{"compound": "rock-salt TiN", "method": "r²SCAN", "resistivity at 300 K of a square wire 8 nm wide in r2SCAN, with any correction for spin-orbit coupling [μΩ cm]": 21.1, "Drude lifetime of the electrons at 300 K in r2SCAN, with any correction for spin-orbit coupling [fs]": 4.8, "phonon-limited resistivity at 77 K by Ziman's formula in r2SCAN, with any correction for spin-orbit coupling [μΩ cm]": 1.19, "plasma energy in r2SCAN, with any correction for spin-orbit coupling [eV]": 7.86, "rise of the phonon-limited resistivity with temperature at 300 K [% per K]": 0.435, "ratio of the highest to the lowest resistivity by direction in r2SCAN, with any correction for spin-orbit coupling": 1.00}
{"compound": "PN2H", "space_group": "P212121", "method": "HSE", "computed least direct gap [eV]": 6.39, "density [g/cm³]": 2.55, "energy above competing phases [meV/atom]": -42}
{"compound": "Mg2MnTiO5", "space_group": "Ima2", "method": "r2SCAN+U", "remark": "without LO-TO splitting", "highest zone-center phonon frequency [cm-1]": 804}
{"compound": "Sr3Si2As4", "space_group": "#15", "method": "r²SCAN", "electronic permittivity by r2SCAN": 8.43}
{"compound": "MnCo3Si4", "space_group": "R3", "method": "r²SCAN", "largest atomic moment [μB]": 0.60, "magnetisation [T]": 0.27, "lead of parallel spins over the best other order [meV per magnetic atom]": 27}
{"compound": "Li2NiTi4O4(PO4)4", "space_group": "P-1", "method": "r2SCAN+U", "density [g/cm³]": 3.44, "energy above competing phases [meV/atom]": 7}
{"compound": "La4Al3O10", "space_group": "#139", "method": "r²SCAN", "contrast of the reflectance between polarisations at 633 nm [points]": 6, "mean ε2 of the transitions between bands from 800 to 2500 nm": 1.8, "mean absorption of a small sphere in water from 700 to 1350 nm [μm² per μm³]": 6.7, "mean absorption of a small sphere in water from 400 to 700 nm [μm² per μm³]": 5.6}
{"compound": "CuSn2As3", "space_group": "#9", "method": "r²SCAN", "density [g/cm³]": 5.69, "energy above competing phases [meV/atom]": -48, "cohesive energy [eV/atom]": 3.27, "states at Fermi level [per eV per atom]": 0.01}
{"compound": "trigonal BaSi2", "space_group": "#164", "method": "r2SCAN with the coupling to phonons", "Sommerfeld coefficient γ in r2SCAN, with any correction for spin-orbit coupling [mJ/(mol K²)]": 2.67}
{"compound": "LaSc2S4", "space_group": "#62", "method": "r²SCAN", "net magnetic moment [μB/atom]": 0.0}
{"compound": "SrMgCl4(103) slab", "space_group": "#88", "method": "r²SCAN", "surface energy [J/m2]": 0.3}
{"compound": "LaAu3In4", "space_group": "P4/mmm", "method": "GGA-PBEsol", "bulk modulus [GPa]": 87}
{"compound": "GaAl4Sb5", "space_group": "#44", "method": "HSE", "computed least direct gap [eV]": 1.85, "expt.": "Al0.8Ga0.2Sb (alloy, F-43m): band gap = 1.49 eV (300 K, cast ingot, p-type 8.6e17 to 2.8e18 cm-3, optical)"}
{"compound": "Ag2InGaS4", "space_group": "I-42m", "method": "HSE", "computed band gap [eV]": 1.5}
{"compound": "PbGeO3", "space_group": "#148", "method": "r2SCAN+rVV10", "net magnetic moment [μB/atom]": 0.0}
{"compound": "Sc2AlB2", "space_group": "#65", "method": "r²SCAN", "formation energy [eV/atom]": -0.7}